Calculations on Sr2Ni3PdAs4 in P-4m2 with r2SCAN meta-GGA yield a perceptual lightness L* of 74, an a* coordinate in CIELAB color space of 3, a b* (CIELAB color) of 24 and a CIELAB chroma of 24. Calculations on Pa6NpN12 in R-3 with r2SCAN meta-GGA yield a m_n* parallel to the (001) plane of 36 m_e and a m_e* along c of 38 m_e. Calculations on CaMg2CrN4 in Pmn21 with HSE06 hybrid DFT yield a calculated band gap of 2.9 eV. With r²SCAN+rVV10, we obtain for the Mössbauer signal from 119Sn nuclei in K3Ca2SnCl9 in P-3m1 a tin isomer shift referenced to SnO2 or CaSnO3 of 4.43 mm/s, a Sn quadrupole splitting of 0.22 mm/s, an electric field gradient V_zz at Sn of -2.64 ×10²¹ V/m² and a quadrupole asymmetry parameter for tin of 0.00.